[r2SCAN] ruthenium aluminide (space group Pm-3m), suspended (110)-oriented film, 0.63 nm in thickness,, 3 atomic layers (remark: not checked against measurements): energy per atom relative to the bulk crystal at 0 K = 0.632 eV/atom, (E − E_bulk)/A at 0 K (A the nominal surface area) = 2.41 J/m²
[LDA] wurtzite ZnO doped with 25% Cd on the cation sites, (0001) film at +3% biaxial strain, one quasi-random Zn36Cd12O48 cell, single domain (remark: not checked against measurements; the gap is narrow, which makes responses unsure): piezoelectric coefficient e33 = 1.97 C/m2, piezoelectric coefficient e31 = -0.47 C/m2, piezoelectric coefficient e15 = -0.43 C/m2, e31,f = -1.97 C/m2
[transition-state theory on ωB97M-V//r2SCAN+rVV10] SiOCH, modeled as methylated amorphous SiO2 with 2.8 Si-CH3 and 1.4 OH per nm², reaction Ru(C6H6)(chd) → Ru(C6H6)* + chd (with further changes of bonds; Ru(C6H6)(chd) = (benzene)(1,3-cyclohexadiene)ruthenium), 1.45 nm² cell, gas at 10 Pa (remark: r2SCAN+rVV10 missed its lab check on sticking probabilities; a lower path may exist; one patch of a glass that a learned potential made; other bonds change too; the slab may have a lower form; with estimated vibrations): log10 of the rate constant from the adsorbed state in s⁻¹ at 250 °C = -10.0
[HSE06 on r2SCAN geometries] amorphous InGaZnO4 of low density (5.24 g/cm³), O atom (bonded to 3 In and 1 Ga; 3.50 Å from the defect) at an O vacancy (charge +2; the missing O was bonded to 2 Ga and 1 Zn; nearest metals Zn at 2.3 Å, Ga at 2.5 Å, Ga at 2.7 Å, In at 3.3 Å and Ga at 3.8 Å) (remark: such values missed their lab check; a learned potential made the glass; includes a lasting rearrangement of the glass): ¹⁷O NMR quadrupolar coupling parameter C_Q = -2.63 MHz
[harmonic transition-state theory on rev-vdW-DF2] dissociation of adsorbed MoO2Br2 into adsorbed MoO2Br and Br on O-precovered Mo(110) (10.7 O atoms per nm²), 1.12 nm² cell (remark: this method missed its lab check on clean surfaces' barriers; the layer rearranges into a higher form than its reference, and a lower one may exist; it may split as it lands; the layer has a lower arrangement that the search missed; the barrier may be too high, as the path starts above the reactants' lowest state): log10(k_f/s⁻¹) at 200 °C = 5.9, log10(k_f/s⁻¹) at 300 °C = 7.2, log10(k_f/s⁻¹) at 400 °C = 8.0
[rev-vdW-DF2] adsorbate-free W(110) surface, ordered monolayer of the carboxylic acid C19H38O2 (R-COOH → RCOO* + ½ H2, R = octadecyl), 3.54 molecules per nm², 1 per cell (remark: this kind of calculation missed its lab check; such changes were mostly too negative; a carboxylate has bent over, and binds through its carbon too): change in work function after coating (Δφ) = -1.10 eV
[transition-state theory on optB88-vdW//r2SCAN+rVV10] Cu(111) (clean surface), reaction HfCpCl3 → Hf(C5H5)Cl2* + Cl* (HfCpCl3 = trichloro(cyclopentadienyl)hafnium), 0.88 nm² cell, gas at 10 Pa (remark: r2SCAN+rVV10 missed its lab check on sticking probabilities; the product can fall back, so it assumes a further step that takes 1 s): lg(r_net / s⁻¹) per site, competing pathways excluded, T = 150 °C = -4.8, lg(r_net / s⁻¹) per site, competing pathways excluded, T = 250 °C = -6.5, lg(r_net / s⁻¹) per site, competing pathways excluded, T = 350 °C = -7.6, lg(r_net / s⁻¹) per site, competing pathways excluded, T = 450 °C = -8.4
[B2GP-PLYP-D3(BJ)//ωB97X-D3(BJ)] electron-induced loss of a singly charged chlorine cation from gas-phase Al(GeH3)Cl2 leaving neutral Al(GeH3)Cl and 2 free electrons (remark: not checked against measurements): reaction threshold energy from thermochemistry at 0 K = 17.80 eV